Task: estimate the HSEsol result for a (110)-oriented film of Zr2TaFe (about 9 Å thick, with Co for the outermost Fe).
Answer: work function Φ 4.1 eV

Q: What does r2SCAN give for a (110)-oriented film of CaNbRh2 (about 9 Å thick (on the ordered crystal's own axes))?
A: The work function Φ is 3.6 eV.

Q: What does BEEF-vdW give for tetragonal Ni3AlTe4 (I-42m, no. 121)?
A: The volume per atom is 26 Å³ per atom.

Task: estimate the B3LYP result for a neutral Zn vacancy (site 1 of 2) in MgZn3Si2O8 (C2) (28-atom cell).
Answer: calculated widest DOS gap near the Fermi level EF 4.297 eV, calculated gap between the highest occupied and lowest unoccupied levels 0.000 eV, total spin magnetic moment of the cell 2 Bohr magnetons and maximum local spin moment 0.302 Bohr magnetons

Task: estimate the r2SCAN result for substitutional Ga on the In site (11-fold site) in rhombohedral Au7In6Sn2 (R3, no. 146) (1 in 12).
Answer: ΔE_sub 0.0 eV

Task: estimate the HSE06 result for a neutral vacant Ba site in tetragonal BaPtAl6 (P4/mmm, no. 123) (32-atom cell, from the pure elements) (remark: doubtful: it includes the strain energy of another functional's geometry).
Answer: E_f 3.3 eV

Q: What does PBEsol give for a (100) slab of monoclinic Nb2Mo3 (C2/m, no. 12) (6.5 Å film)?
A: The work function Φ is 3.6 eV.

Q: What does PET-OMat-S (machine-learned potential) give for a (100) slab of monoclinic FePd6Zn5 (C2/m, no. 12) (13.0 Å film)?
A: The surface energy per unit area is 1.1 J/m2.